Calculated properties

formula  space group  method  cell volume per atom [A^3/atom]
Ga6AlP3Sb4  R3m  r²SCAN  25.1